crystal & space group & case & method & remark & result \\
\hline
CsBr3 & Pnma & Te substituting for Br (4-fold site), 1 in 24 & LDA & - & net spin moment of the cell 1 μB; largest spin moment on one atom 0.498 μB \\
platinum lead bismuth iodide (PtPbBi₆I₁₂) & R3̄ & Cl substituting for I (Cl_I) (2-fold site), 1 of 24 replaced & HSE06+D3(BJ) & doubtful: it includes the strain energy of another functional's geometry & substitution energy -0.21 eV \\
rock-salt cadmium(II) oxide & - & (001) slab, thickness t = 7.1 Å & SOGGA & doubtful & work function 4.89 eV \\
titanium germanide (Ti₂Ge) & P4/nmm & neutral Ti interstitial (Tiᵢ), titanium-rich, 24 atoms/cell & LDA & doubtful: it includes the strain energy of another functional's geometry & formation energy 2.18 eV \\
intermetallic AgCu₂Al & Pmmn & - & MACE-MPA-0 (machine-learned potential) & - & volume 14.0 Å³ per atom \\
ZnTiNb2O8 & P2 & neutral Nb vacancy (4-fold site), 24-atom cell, from the pure elements & MACE-MPA-0 (machine-learned potential) & - & formation energy 15.05 eV \\
Fr₂Li₂ZnHgSe₄ & C222 & - & PET-MAD-S 1.6 (machine-learned potential) & - & volume 28.8 Å³ per atom \\
intermetallic Co₃Pt₂Pd₂Ni & P4̄m2 & - & r2SCAN & - & lattice constant a 3.824 Å; lattice constant c 7.224 Å \\
RhSnTe & P21/c & (100) surface, 11.8 Å film & HISS+SOC & - & ionization potential 5.23 eV \\
Ga₂SiSe & I4̄2d & - & MACE-MPA-0 (machine-learned potential) & - & shear modulus (Hill average) 23.11 GPa; Young's modulus (Hill average) 60.65 GPa; elastic constant C11 77.69 GPa; elastic constant C12 44.21 GPa; elastic constant C13 42.12 GPa; elastic constant C33 72.18 GPa \\
cesium beryllium phosphide (Cs₄BeP₂) & R3̄m & neutral Cs vacancy (V_Cs) (16-fold site), periodic cell with 28 atoms & r2SCAN & - & theoretical widest gap near the Fermi level 1.469 eV; theoretical gap between filled and empty levels 0.000 eV \\
Ta4TiRu7 & P3m1 & - & PET-OMat-S (machine-learned potential) & - & volume 15.9 Å³ per atom \\